First-principles data

| compound | system | functional | remark | quadrupole coupling C_Q of ¹⁷O [MHz] |
|---|---|---|---|---|
| low-density a-InGaZnO₄ model with ρ = 5.53 g·cm⁻³ | O atom (bonded to 2 Ga and 1 Zn; to 3 Ga and 1 Zn without the defect; 2.10 Å from the defect) at an O vacancy (charge 0; the missing O was bonded to 1 In, 1 Ga and 2 Zn; nearest metals In at 1.9 Å, Zn at 2.0 Å, Zn at 2.2 Å, Ga at 2.3 Å and Zn at 3.6 Å) | HSE06 on r2SCAN geometries | such values missed their lab check; a learned potential made the glass | 4.05 |